Simulation summary

In4Hf2SnO12 in P1 by DSH -> median optical transition energy 11.18 eV